First-principles data

- Co(0001) without adsorbates, recoil ejection of Co from the surface, kick along the outward normal to the Co atom, which has 9 Co-Co bonds to the surface and is outermost, 0.63 nm² cell at 0 K: r2SCAN+rVV10 on r2SCAN geometries (remark: the same calculation in r2SCAN missed its lab check on differences between elements' cohesive energies) frozen-atom removal energy (to take neutral Co far away with every atom frozen) 6.25 eV
- O-modified Cu(111) (1.5 O nm⁻² added to the bare surface), recoil ejection of Cu from the surface, kick along the outward normal to the Cu atom, which has 9 Cu-Cu and 1 Cu-O bonds to the surface and lies 1.09 Å below the highest atom, 0.66 nm² cell at 0 K: RPBE on r2SCAN geometries (remark: the same calculation in r2SCAN missed its lab check on differences between elements' cohesive energies) frozen-atom removal energy (to take neutral Cu far away with every atom frozen) 3.86 eV
- HF-modified a-HfO2 (2.5 HF per nm² added to the bare surface), recoil ejection of OH from the surface, kick along the outward normal to the group OH as a whole, which has 3 O-Hf bonds to the surface and whose O lies 1.76 Å below the highest atom, 1.19 nm² cell at 0 K: RPBE on r2SCAN geometries (remark: not checked against measurements; a learned potential made the glass) frozen-atom removal energy (to take neutral OH far away with every atom frozen) 5.64 eV
- bare Ge(111), with adatoms and rest atoms (2×2), recoil ejection of Ge from the surface, kick along the outward normal to the Ge atom, which has 4 Ge-Ge bonds to the surface and is outermost, 1.66 nm² cell at 0 K: HSE06 on r2SCAN geometries (remark: the same calculation in r2SCAN missed its lab check on differences between elements' cohesive energies) frozen-atom removal energy (to take neutral Ge far away with every atom frozen) 4.98 eV
- GaN(0001) covered with ¾ F per top-layer Ga, recoil ejection of Ga from the surface, kick along the outward normal to the Ga atom, which has 3 Ga-N and 2 Ga-F bonds to the surface and lies 1.78 Å below the highest atom, 1.05 nm² cell at 0 K: RPBE on r2SCAN geometries (remark: not checked against measurements) frozen-atom removal energy (to take neutral Ga far away with every atom frozen) 9.21 eV
- initially bare Al(100), then modified (added O: 3.1 per nm²), recoil ejection of O from the surface, kick along the outward normal to the O atom, which has 3 O-Al bonds to the surface and is outermost, 1.27 nm² cell at 0 K: r2SCAN+rVV10 on r2SCAN geometries (remark: the same calculation in r2SCAN missed its lab check on differences between elements' cohesive energies) frozen-atom removal energy (to take neutral O far away with every atom frozen) 8.03 eV
- AlN(10-10), with one OH on each top Al and one H on each top N, recoil ejection of N from the surface, kick along the outward normal to the N atom, which has 4 N-Al bonds to the surface and lies 3.08 Å below the highest atom, 0.93 nm² cell at 0 K: r2SCAN+rVV10 on r2SCAN geometries (remark: not checked against measurements) frozen-atom removal energy (to take neutral N far away with every atom frozen) 11.85 eV
- initially bare TiN(100), then modified (N replaced by 3 F: 1.4 per nm²), recoil ejection of F from the surface, kick along the outward normal to the F atom, which has 5 F-Ti bonds to the surface and lies 2.01 Å below the highest atom, 0.71 nm² cell at 0 K: r2SCAN meta-GGA (remark: not checked against measurements) frozen-atom removal energy (to take neutral F far away with every atom frozen) 5.84 eV
- F-modified W(110) (4.7 F nm⁻² added to the bare surface), recoil ejection of W from the surface, kick along the outward normal to the W atom, which has 10 W-W and 1 W-F bonds to the surface and lies 1.59 Å below the highest atom, 0.85 nm² cell at 0 K: RPBE on r2SCAN geometries (remark: the same calculation in r2SCAN missed its lab check on differences between elements' cohesive energies; the free atom's calculated spin isn't the real one's) frozen-atom removal energy (to take neutral W far away with every atom frozen) 8.73 eV
- H-capped Si(110) (one H per first-layer Si) functionalized with 4.8 F per nm² by displacement of H, recoil ejection of SiF from the surface, kick along the outward normal to the group SiF as a whole, which has 3 Si-Si bonds to the surface and whose Si lies 1.29 Å below the highest atom, 1.25 nm² cell at 0 K: PBEsol on r2SCAN geometries (remark: the same calculation in r2SCAN missed its lab check on differences between elements' cohesive energies) frozen-atom removal energy (to take neutral SiF far away with every atom frozen) 6.51 eV
- (0001) surface of α-quartz SiO2 bearing 9.7 geminal silanols per nm², with 0.7 HF per nm² added, recoil ejection of H2O from the surface, kick along the outward normal to the group H2O as a whole, which has no covalent bonds to the surface and whose O lies 0.68 Å below the highest atom, 1.44 nm² cell at 0 K: r2SCAN meta-GGA (remark: not checked against measurements) frozen-atom removal energy (to take neutral H2O far away with every atom frozen) 0.78 eV
- hydroxylated anatase TiO2(001), with 4.7 terminal OH per nm², recoil ejection of Ti(OH) from the surface, kick along the outward normal to the group Ti(OH) as a whole, which has 4 Ti-O bonds to the surface and whose Ti lies 2.25 Å below the highest atom, 1.28 nm² cell at 0 K: RPBE on r2SCAN geometries (remark: not checked against measurements) frozen-atom removal energy (to take neutral Ti(OH) far away with every atom frozen) 15.60 eV
- rearranged form of amorphous Al2O3 with OH, then modified (added HF: 0.9 per nm²), recoil ejection of AlF(OH) from the surface, kick along the outward normal to the group AlF(OH) as a whole, which has 2 Al-O bonds to the surface and whose Al lies 2.05 Å below the highest atom, 1.11 nm² cell at 0 K: r2SCAN meta-GGA (remark: not checked against measurements; a learned potential made the glass) frozen-atom removal energy (to take neutral AlF(OH) far away with every atom frozen) 8.55 eV
- S-modified Mo(100) (7.6 S nm⁻² added to the bare surface), recoil ejection of S from the surface, kick along the outward normal to the S atom, which has 5 S-Mo bonds to the surface and is outermost, 0.79 nm² cell at 0 K: r2SCAN+rVV10 on r2SCAN geometries (remark: the same calculation in r2SCAN missed its lab check on differences between elements' cohesive energies) frozen-atom removal energy (to take neutral S far away with every atom frozen) 5.76 eV
- Si0.5Ge0.5(100) (2×1), H-capped on every dimer atom, with 6.5 nm⁻² of extra O added, recoil ejection of SiO from the surface, kick along the outward normal to the group SiO as a whole with ligands that it shared with its neighbours, which has 2 Si-Si, 1 Si-Ge and 1 O-Si bonds to the surface and whose Si lies 3.56 Å below the highest atom, 1.22 nm² cell at 0 K: RPBE on r2SCAN geometries (remark: not checked against measurements) frozen-atom removal energy (to take neutral SiO far away with every atom frozen) 6.42 eV
- adsorbate-free In0.5Ga0.5As(110), recoil ejection of Ga from the surface, kick 25° from the outward normal at a random open azimuth to the Ga atom, which has 3 Ga-As bonds to the surface and lies 0.84 Å below the highest atom, 1.46 nm² cell at 0 K: PBEsol on r2SCAN geometries (remark: not checked against measurements) frozen-atom removal energy (to take neutral Ga far away with every atom frozen) 6.08 eV